Mg₆Cu₂Ag (Immm) by r2SCAN → NN Cu–Cu separation 2.38 Å, nearest-neighbour Mg–Cu distance 2.59 Å, nearest-neighbour Mg–Ag distance 2.84 Å
Ba₂FeOsO₆ (R3̄m) by HSE06 → calculated bandgap 2.22 eV
WNi5Zn4 (P4/mmm) by r2SCAN → plasma energy 4.84 eV, r.m.s. Fermi speed 5.12 ×10⁵ m/s, resistivity–mean free path product (ρλ) 11.8 ×10⁻¹⁶ Ω m², ω_p,min 4.77 eV, maximum plasma frequency 4.98 eV, ρλ product along the best axis 11.2 ×10⁻¹⁶ Ω m²
La₃Co₂B₂N₃ (I4/mmm) by r2SCAN → electric field gradient V_zz at Co 4.54 ×10²¹ V/m², η_Q(Co) 0.00, Co NQCC (absolute value) 46.2 MHz, frequency of the uppermost Co NQR line 9.89 MHz, electric field gradient V_zz at B -1.18 ×10²¹ V/m², η_Q(B) 0.00
HgAl2O4 (I-4) by r2SCAN → E_above_hull 101 meV atom⁻¹, cohesive energy (E_coh) 5.09 eV per atom, calculated density 5.51 g cm⁻³, formation energy with SOC -2.375 eV per atom
Hf₂TiN₃ (Immm) by r2SCAN → heat of formation -1.89 eV per atom
Sc₂Co₂In (Cmmm) by r2SCAN → atomic volume 17.6 Å3/atom
LaMg₂ZnP₃ (P6₃/mmc) by HSE06 → calculated minimum direct band gap 2.02 eV, calculated E_g (with SOC) 1.08 eV